Computed values

Q: What does r2SCAN meta-GGA give for Cs2Ir5O10 (space group Amm2)?
A: The weighted surface energy of the Wulff shape is 0.31 J/m^2, the largest {hkl} Wulff area fraction is 72 %, the flatness of the equilibrium crystal habit is 5.89, the elongation of the equilibrium crystal shape is 1.03, the equilibrium morphology sphericity is 0.58 and the formation energy of a 5 nm nanoparticle is -0.873 eV atom⁻¹.

Task: estimate the r²SCAN+U result for PdGe7V16O48 (space group P-1).
Answer: E_form -2.19 eV atom⁻¹

Q: What does r²SCAN+rVV10 give for KBaSb (space group F-43m)?
A: The bulk modulus B is 21 GPa.

Task: estimate the r²SCAN+rVV10 result for a neutral vacancy on the O sublattice (V_O) in MnSn3O8 (space group Cmmm) (at the O-rich extreme).
Answer: ΔE_f 2.58 eV